First-principles data

Formula; Symmetry; Theory; Formation enthalpy [eV atom⁻¹]
Li₆HgI₈; Fm3̄m; r²SCAN+rVV10; -1.15